Simulation summary

Formula; Symmetry; Method; Remark; top zone-centre optical mode [cm-1]
GaTi3C; No. 221; DFT-r2SCAN; without LO-TO splitting; 704
PtMg2O4; No. 74; DFT-r2SCAN; without LO-TO splitting; 650